We ran r2SCAN on CrTiVS4 (Cm) and found that its bulk modulus B0 is 77 GPa.

When orthorhombic Zr2Al3 (Fdd2, orthorhombic) is calculated with r2SCAN, the average interband ε2 from 800 to 2500 nm is 27.3, the average 700–1350 nm optical absorption per particle volume for a small spherical nanoparticle in water is 5.0 μm² per μm³ and the average 400–700 nm optical absorption per particle volume for a small spherical nanoparticle in water is 13.5 μm² per μm³.

When CrB-type ScSi is calculated with PBEsol, the V/N is 18 Å3/atom.

When hexagonal Pt2InSb (P-6m2, hexagonal) is calculated with r2SCAN+rVV10, the ratio of the second-largest to the largest principal plasma energy is 1, the integrated solar absorptance A_sol of an optically flat surface is 38 %, the daylight transmittance at a film thickness of 200 nm is 0.00 %, the plasmonic quality factor −ε1/ε2 at 555 nm is 0.19, the 555 nm reflectivity is 54 % and the reflectance difference between polarizations at 555 nm is 27 points.

We ran Boltzmann equation in r2SCAN+rVV10 on orthorhombic Sc2GaS (Cmcm, orthorhombic) (temperature: 300, grain: 1) (remark: without scattering by electrons; metallic, and in good metals electrons carry most of the heat; the lattice part leaves out scattering by electrons, so may be too high) and found that its directionally averaged lattice thermal conductivity κL at 300 K from the r2SCAN phonon BTE is 12.50 W/(m K), its smallest principal value of the lattice thermal conductivity tensor at 300 K from the Boltzmann transport equation with r²SCAN is 8.22 W/(m K), its max-to-min anisotropy ratio of the phonon thermal conductivity at 300 K from r²SCAN BTE calculations is 1.90 and its average lattice thermal conductivity at 300 K for a grain size of 1 nm (BTE, r2SCAN) is 0.782 W/(m K).

When tetragonal Li4Zn3In (P-4m2, tetragonal) is calculated with r2SCAN, harmonic, the RMS displacement of Zn along one axis at 298 K (r2SCAN) is 0.111 Å.

When kesterite-type Cu2MgSnSe4 is calculated with r2SCAN, the bulk modulus B0 is 59 GPa.

When hexagonal Ti2IrGa3 (P63/mmc, hexagonal) is calculated with r2SCAN, the D_calc is 9.04 g cm⁻³, the energy above the convex hull of competing phases is 77 meV per atom, the E_coh per atom is 4.77 eV per atom and the density of states at the Fermi energy is 0.42 per eV per atom.